{"compound": "HfZrTa2Si2", "space_group": "I4mm", "system": "(100) surface, 9.5 Å film", "method": "r2SCAN+SOC", "E_vac − E_F [eV]": 4.05}
{"compound": "Ba2As", "space_group": "I4/mmm", "system": "(100) surface, 12.3 Å film", "method": "HSE06", "E_vac − E_F [eV]": 2.20}
{"compound": "LaIrAl2", "space_group": "Cmcm", "system": "(001) surface, 7.3 Å film", "method": "r²SCAN", "E_vac − E_F [eV]": 3.79}
{"compound": "InAuCuBi", "space_group": "P3m1", "system": "(11-20) surface, 6.5 Å film", "method": "LDA", "E_vac − E_F [eV]": 4.69}
{"compound": "(010) La₂CoAg surface", "space_group": "#11", "system": "thickness t = 6.7 Å", "method": "PBEsol", "E_vac − E_F [eV]": 2.78}
{"compound": "(001) ZrMoGe surface", "space_group": "#62", "system": "thickness t = 4.1 Å", "method": "r2SCAN+SOC", "E_vac − E_F [eV]": 4.28}
{"compound": "(110) V₅WRu₄ surface", "space_group": "#123", "system": "thickness t = 4.2 Å", "method": "r²SCAN", "E_vac − E_F [eV]": 4.63}
{"compound": "(110) RhCoZnAl surface", "space_group": "#216", "system": "thickness t = 10.3 Å", "method": "HSE06", "E_vac − E_F [eV]": 4.64}